We ran r2SCAN+rVV10 on the (11-23) surface of TlSbO3 [R3m] and found that its surface energy is 1.02 J m-2.